DFT results

[MACE-MPA-0 (machine-learned potential)] SBN50 (#10) (remark: doubtful: the cell and its end members may not have kept one structure): energy of mixing from BaNb2O6 and SrNb2O6 in the Pbam structure = 3.758 meV/atom